DFT results

At the PBE level, Mo Σ5(310) with two B shows a grain boundary energy of -2.02 J/m^2, a work of separation (WoS) of 5.44 J/m^2, a segregation energy of the most weakly bound solute of -3.76 eV and an expansion normal to the grain boundary of 0.479 angstrom.